Computed values

crystal & symmetry & theory & remark & ZnS–ZnSe mixing energy (F-43m endmembers as reference) [meV/atom] \\
\hline
Zn4SeS3 & #215 & PET-OMat-S (machine-learned potential) & - & 7.930 \\
Zn4Se3S & #215 & GGA-PBE & doubtful: it includes the strain energy of another functional's geometry & 7.257 \\